r²SCAN with HSE06 band edges gives CdS(10-10) covered by Cr (remark: this method failed a lab check: a barrier's change between two contacts on one III–V crystal; this method failed a lab check: a barrier's change between two nitrides or other such compounds on Si or Ge) a Φ$_{Bn}$ of 0.00278 eV and a Φ$_{Bp}$ of 2.16 eV. r²SCAN+rVV10 with HSE06 band edges gives Re(0001) on tetragonal zirconia-type ZrO$_{2}$(001) a Φ$_{Bn}$ of 1.39 eV. r²SCAN+rVV10 with HSE06 band edges gives I4/mmm MoSi2(101) on F-43m InAs(110) (remark: this method failed a lab check: a barrier's change between two metals on one substrate) a Φ$_{Bn}$ of -0.709 eV and a Φ$_{Bp}$ of 1.00 eV. r²SCAN+rVV10 with HSE06 band edges gives the VN(100)/1L-arsenene junction (remark: this method failed a lab check: a barrier's change between two contacts, against spectra) a Φ$_{Bn}$ of 0.376 eV and a Φ$_{Bp}$ of 1.73 eV. r²SCAN+rVV10 with HSE06 band edges predicts that hexagonal Mg(0001) on an orthorhombic Sb$_{2}$Se$_{3}$(100) substrate (remark: this method failed a lab check: a barrier's change between two metals on one substrate) has a Φ$_{Bn}$ of 0.309 eV and a Φ$_{Bp}$ of 1.03 eV. r²SCAN+rVV10 with HSE06 band edges predicts that Heusler Co$_{2}$MnSn(110) on a cubic C(110) substrate (remark: this method failed a lab check: a barrier's change between two metals on one substrate) has a Φ$_{Bn}$ of 4.37 eV and a Φ$_{Bp}$ of 0.940 eV. r²SCAN+rVV10 with HSE06 band edges gives Ru(0001) on MgGa$_{2}$O$_{4}$(001) a Φ$_{Bn}$ of 1.45 eV. r²SCAN with HSE06 band edges gives Si(100) covered by NiSb (remark: this method failed a lab check: a barrier's change between two nitrides or other such compounds on Si or Ge) a Φ$_{Bn}$ of 0.535 eV and a Φ$_{Bp}$ of 0.584 eV. r²SCAN+rVV10 with HSE06 band edges gives P63/mmc Pt2B(0001) on R-3m MgCN2(11-20) (remark: this method failed a lab check: a barrier's change between two metals on one substrate) a Φ$_{Bn}$ of 2.62 eV and a Φ$_{Bp}$ of 2.40 eV. r²SCAN+rVV10 with HSE06 band edges predicts that hexagonal Ta$_{2}$GaC(0001) on a trigonal Hf$_{2}$N$_{2}$S(0001) substrate (remark: this method failed a lab check: a barrier's change between two metals on one substrate) has a Φ$_{Bn}$ of -0.201 eV and a Φ$_{Bp}$ of 1.95 eV. r²SCAN+rVV10 with HSE06 band edges predicts that hexagonal Re(10-10) on a cubic GaN(100) substrate (remark: this method failed a lab check: a barrier's change between two metals on one substrate) has a Φ$_{Bn}$ of 0.795 eV and a Φ$_{Bp}$ of 2.21 eV. Experimentally, Re on GaN has a Schottky barrier for electrons of 1.06 eV (n-type, chemically cleaned, air-exposed, C-V). r²SCAN+rVV10 with HSE06 band edges predicts that fluorite-type PrH$_{2}$(111) on a trigonal MgBr$_{2}$(0001) substrate (remark: this method failed a lab check: a barrier's change between two metals on one substrate; 4f levels left out) has a Φ$_{Bn}$ of 0.0219 eV and a Φ$_{Bp}$ of 5.44 eV. r²SCAN with HSE06 band edges predicts that Cd$_{2}$SeTe(001) covered by WSi$_{2}$ (remark: this method failed a lab check: a barrier's change between two contacts on one III–V crystal; this method failed a lab check: a barrier's change between two nitrides or other such compounds on Si or Ge) has a Φ$_{Bn}$ of 0.0847 eV and a Φ$_{Bp}$ of 1.01 eV. r²SCAN+rVV10 with HSE06 band edges gives fcc Al(111) on a hexagonal TlInS$_{2}$(0001) substrate (remark: this method failed a lab check: a barrier's change between two metals on one substrate) a Φ$_{Bn}$ of 0.187 eV and a Φ$_{Bp}$ of 0.596 eV. r²SCAN+rVV10 with HSE06 band edges predicts that orthorhombic Pd$_{7}$Se$_{4}$(010) on a monoclinic SrSiO$_{3}$(11-1) substrate (remark: this method failed a lab check: a barrier's change between two metals on one substrate) has a Φ$_{Bn}$ of 2.74 eV and a Φ$_{Bp}$ of 3.72 eV. r²SCAN+rVV10 with HSE06 band edges predicts that the PdTe$_{2}$/1L-InSe junction (remark: this method failed a lab check: a barrier's change between two contacts, against spectra) has a Φ$_{Bn}$ of 0.665 eV and a Φ$_{Bp}$ of 1.75 eV.